Q: What does DFT (PBEsol) give for SrSF6 [C2] (remark: doubtful)?
A: The electron effective mass is 2.70 m_e.

Q: What does HSE06 hybrid DFT give for AgCuHgGeSe4 [I-4]?
A: The electron effective mass is 0.05 m_e.

Task: estimate the mTASK result for Cu$_2$CrS$_4$ [P-42m, No. 111].
Answer: electron effective mass 2.25 m_e

Task: estimate the r2SCAN meta-GGA result for Mg6HgS6Se [R3m].
Answer: electron effective mass 0.29 m_e